crystal  space group  system  method  remark  mean threshold displacement energy (for any lasting damage, over 6 random directions) [eV]  lowest threshold displacement energy (for any lasting damage, of 10 directions tried) [eV]  mean threshold displacement energy (for a Frenkel pair, not necessarily of the struck atom, over 6 random directions) [eV]  lowest threshold displacement energy (for a Frenkel pair, not necessarily of the struck atom, of 10 directions tried) [eV]
AlAs  F-43m  recoiling As atom, bonded to 4 Al, 144-atom cell at 0 K  r²SCAN molecular dynamics  not checked against measurements  22.9  11.4  22.9  11.4